RPBE ΔSCF on r2SCAN+rVV10 geometries run on Ir(111) with a quarter monolayer of O adsorbed at fcc hollows in a (2×2) pattern, F atom (in CF; bonded to C) of reacted CF2 (split into CF (on Ir and O) and F (on Ir)), surface coverage 0.98 nm⁻² (remark: its lab check passed, but had no case like this; other products may be lower) finished: F 1s BE (vs. EF, one-point calibration to experiment) = 686.04 eV
CCSD(T)//ωB97X-D3(BJ) run on gas-phase conversion of BBr3 to BBr2Cl via protonolysis by HCl with release of HBr (remark: the same calculation in ωB97M-V missed its lab check on activation energies; its basis overbinds saddles with such heavy atoms, so the barrier is probably too low) finished: 298 K activation enthalpy for the singlet channel measured from the separated-reactant asymptote = 88.0 kJ mol⁻¹
scalar-relativistic r2SCAN run on an isolated pair of neutral He and I atoms, lowest electronic state found, spin-unrestricted finished: 2M_S at R = 0.35 Å = 1, 2M_S at R = 0.4 Å = 1, 2M_S at R = 0.45 Å = 1, 2M_S at R = 0.5 Å = 1, 2M_S at R = 0.6 Å = 1, 2M_S at R = 0.7 Å = 1
DFT (PBEsol) run on zinc-blende Ge0.5Si0.5 (space group #216), H interstitial defect (H_i), ordered host, defect in charge state +1 (remark: rough, as an atom is too loosely held to be harmonic) finished: H self-force constant along the softest principal axis = 0.3 eV/Å², on-site force constant of H along the intermediate principal axis = 0.3 eV/Å², on-site force constant of H along the stiffest direction = 14.1 eV/Å²
hybrid DFT (HSE06) run on Ge, Cu substitutional (Cu_Ge) (remark: a further charge may be stable; this method missed its lab check) finished: most positive stable charge = 0.00 e
TASK on r2SCAN geometries run on ZnO (P63mc) with La on 2.78% of the Zn sites (1.2×10²¹ cm⁻³), periodic array of neutral dopants, at the undoped r2SCAN lattice, no spin-orbit coupling (remark: not checked against measurements) finished: εF − εc = 1.112 eV
r2SCAN-D4//ωB97X-D3(BJ) run on gaseous 1,4-C6H4(NH2)2, name: 1,4-diaminobenzene (remark: this method's mean absolute error is over its lab check's limit) finished: vertical IP = 6.89 eV
transition-state theory on r2SCAN+rVV10 run on Si3N4 with an amorphous structure, one H2 molecule, one cell's bottleneck, 4 Si/4 N ring, center 1.8 Å from nearest undisplaced glass atom, min. contact H–Si 1.87 Å (remark: not checked against measurements; a learned potential made the glass; for the intact gas, which may also react with the glass; uncertain by an order of magnitude or more; a real film may be far more permeable) finished: log10(P in mol/m/s/Pa) for the given cell, dilute-gas regime, 25 °C = -69.9, log10(P in mol/m/s/Pa) for the given cell, dilute-gas regime, 200 °C = -49.1, log10(P in mol/m/s/Pa) for the given cell, dilute-gas regime, 400 °C = -38.6, log10(P in mol/m/s/Pa) for the given cell, dilute-gas regime, 900 °C = -28.0
DFT (r2SCAN) run on low-density amorphous InGaZnO4 (4.75 g/cm³), Zn atom (bonded to 4 O at 1.90 to 2.12 Å), quenched structure 8, no defects (remark: such values missed their lab check; a learned potential made the glass) finished: ⁶⁷Zn C_Q = 18.7 MHz, asymmetry parameter η of the electric field gradient tensor = 0.77
rev-vdW-DF2//r2SCAN+rVV10 run on bare copper(111), reaction HfCp(NMe2)3 → C11H22HfN3* + H* (by C-H scission; HfCp(NMe2)3 = (cyclopentadienyl)tris(dimethylamido)hafnium) at a full inhibitor layer of acetic acid (bound by AcOH → C2H3O2* + ½ H2; 6.7 per nm²), less one molecule per cell,, surface cell area 1.48 nm² (remark: not checked against measurements; an unconfirmed saddle) finished: TS energy relative to separated reactants = 0.77 eV, activation barrier relative to the adsorbed state = 1.26 eV, transition-state destabilization by the inhibitor (positive if raised), inhibited minus uninhibited surface at their respective best sites = 1.11 eV
HSE06 + one-dimensional multiphonon theory run on OZn, oxygen divacancy (V_O–V_O), net magnetization 0 μB (q = +2), 1 μB (q = +1) (remark: one charge is never the lowest (negative U); from an extrapolated curve; near or past the s-wave limit, so it only shows fast capture; such values missed their lab check badly, and real capture can be far faster) finished: electron trapping cross-section at 300 K, direct multiphonon mechanism, trap charge +2 before capture = 2.9e-13 cm², electron trapping cross-section at 150 K, direct multiphonon mechanism, trap charge +2 before capture = 1.5e-13 cm², electron trapping cross-section at 450 K, direct multiphonon mechanism, trap charge +2 before capture = 3.3e-13 cm², nonradiative electron capture coefficient at 300 K, direct multiphonon emission, for a center initially in charge state +2 = 6.8e-06 cm³/s, local Arrhenius activation energy of the electron-capture cross-section σn at about 300 K, trap charge +2 before capture = 0.01 eV
r2SCAN+rVV10 run on monoclinic (P21/c) HfO2 with Ce on 6.25% of the cation sites, with the dopants filling adjacent cation planes in turn, normal to the polar phase's c axis, stress-free, Hf30Ce2O64 cell finished: mean strain-clamped static permittivity, electronic plus ionic = 18.2, ε_min^S (static, smallest principal value) = 15.1, intermediate principal clamped static permittivity ε^S = 18.9, largest principal low-frequency dielectric constant, clamped (fixed strain) = 20.6
PBEsol on rescaled r2SCAN geometries run on hexagonal Ti (space group #194), C interstitial defect (C_i), energetically favored site, carbon surrounded by 6 Ti, supplied by CH4 decomposition giving off H2 (remark: the same calculation in r2SCAN missed its lab check on heats of solution) finished: heat of solution without zero-point correction = -0.35 eV, dissolution energy with r2SCAN zero-point correction = -0.89 eV
PBEsol ΔSCF on r2SCAN+rVV10 geometries run on clean (100) surface of silicon with p(2×2) ordering of buckled dimers, surface Si atom (bonded to 3 Si, and to Mo of the adsorbate; 0.3 Å below the adsorbate-free surface's top heavy atom) beside the adsorbed product of the step MoO2Cl2 → MoO2Cl* + Cl*, surface coverage 0.85 nm⁻² (remark: its lab check passed, but had no case like this; the product may have lower forms; less sure, as electrons probably drifted into a level that the hole pulls down) finished: binding energy Eb of the silicon 2p3/2 level with respect to the vacuum level of the surface without adsorbates (calibrated to one measured line) = 104.44 eV, Si 2p3/2 core-level shift with respect to the substrate line = 0.10 eV
DFT (r2SCAN) run on cubic BN (space group #216), N-site vacancy (V_N), charge +1, atom: N with 4 B at 1.52 to 1.59 Å, 2.5 Å from the defect (remark: the vacancy's electrons may be shared out unevenly) finished: net Bader charge on N in the ground state = -2.21 e, Bader charge difference Δq of N (defective minus pristine crystal) = -0.02 e
ωB97M-V//ωB97X-D3(BJ) run on the gas-phase dissociation BCl3(py)⁺ → BCl2(py)⁺ + Cl, py: pyridine (remark: not checked against measurements) finished: 0 K dissociation energy = 0.31 eV
scalar-relativistic ωB97M-V run on an isolated pair of neutral Li and Mn atoms, lowest electronic state found, relative to the separate atoms (remark: not checked against measurements) finished: energy relative to the separated atoms at R = 0.3 Å = 704.2 eV, energy relative to the separated atoms at R = 0.35 Å = 478.0 eV, energy relative to the separated atoms at R = 0.4 Å = 336.4 eV, energy relative to the separated atoms at R = 0.45 Å = 244.8 eV, energy relative to the separated atoms at R = 0.5 Å = 183.2 eV, energy relative to the separated atoms at R = 0.6 Å = 108.5 eV
r2SCAN+rVV10 run on (0001) face of 4H-SiC with a single OH on every outermost silicon, reaction O-H* + MoCl5 → O-MoCl4* + HCl, surface cell area 0.98 nm² (remark: on the hexagonally stacked one of this polytype's two terraces) finished: Bader charge on the reacting Mo atom in the transition state = 2.21 e, Bader charge on the reacting Cl atom in the transition state = -0.54 e
HSE06 on r2SCAN geometries run on amorphous 4:1:1 indium-gallium-zinc oxide, O atom (bonded to 3 In; 2.99 Å from the defect) at an O vacancy (charge 0; the missing O was bonded to 3 In and 1 Zn; nearest metals In at 1.9 Å, In at 2.0 Å, In at 2.4 Å, Zn at 2.7 Å and Ga at 3.6 Å) (remark: such values missed their lab check; a learned potential made the glass; it may ionize in a larger cell) finished: nuclear quadrupole coupling constant C_Q of ¹⁷O = 4.43 MHz
r2SCAN on r2SCAN+rVV10 geometries run on vacuum-separated Hf0.5Zr0.5O2 (011) slab containing 5 cation planes and constructed from the nonpolar orthorhombic structure (space group Pbcn), clean slab, Hf and Zr on alternating planes, indexed to a 4.9 × 5.7 × 5.2 Å bulk cell (remark: not checked against measurements) finished: energy of the parent bulk crystal relative to the bulk monoclinic (P21/c) phase = 107.4 meV per cation
harmonic transition-state theory on rev-vdW-DF2 run on bond scission of adsorbed SiH2 that gives SiH* and H* on ruthenium (0001) (remark: this method missed its lab check on barriers) finished: log₁₀(k_−1/s⁻¹), reverse step, per site with θ = 1 for each reacting adsorbate, T = 300 °C = 11.9
TASK run on amorphous ternary In-Ga-O oxide, In:Ga = 1:1 by atom count (remark: a learned potential made the glass; this method's gaps are too narrow, to judge by measurements; larger cells give narrower gaps) finished: computed gap measured between the tail states = 2.63 eV
DFT (PBEsol) run on tetragonal Ni2Si2Y (space group #139) (remark: not checked against measurements) finished: dimensionless electron–phonon coupling λel-ph = 0.420, λtr along the a axis = 0.474, λtr,c = 0.471, logarithmic average phonon frequency ω_log = 21.1 meV
HSE06-D3(BJ)//r2SCAN+rVV10 run on a-TiO2 (4.1 OH/nm²), reaction [C2H5O]* + Ru(tmm)(CO)3 → [C2H5O]Ru(tmm)(CO)2* + CO (Ru(tmm)(CO)3 = tricarbonyl(trimethylenemethane)ruthenium) at a full inhibitor layer of ethanol (bound by EtOH + OH* → C2H5O* + H2O; 4.1 per nm²), surface cell area 1.46 nm² (remark: not checked against measurements; an unconfirmed saddle; one patch of a glass that a learned potential made) finished: TS energy relative to separated reactants = 0.96 eV, activation barrier relative to the adsorbed state = 1.73 eV